First-principles data

cubic K2O (110) on tetragonal Si3Ge (112) [diamond structure (110)] by r²SCAN+rVV10 with HSE06 band edges => valence offset (film less substrate) -2.80 eV, conduction offset (film less substrate) -0.407 eV
P-4m2 InGaP2(112) [zincblende (110)] on Pnma PbBr2(100) by r²SCAN+rVV10 with HSE06 band edges => valence offset (film less substrate) 2.01 eV, conduction offset (film less substrate) 0.279 eV
cubic CaS (100) on InSe (0001) [P63/mmc] by r²SCAN+rVV10 with HSE06 band edges => valence offset (film less substrate) 0.0652 eV, conduction offset (film less substrate) 2.34 eV
tetragonal Ba2SnO4 (001) on tetragonal Bi2OS2 (001) by r²SCAN+rVV10 with HSE06 band edges => valence offset (film less substrate) -0.715 eV, conduction offset (film less substrate) 2.77 eV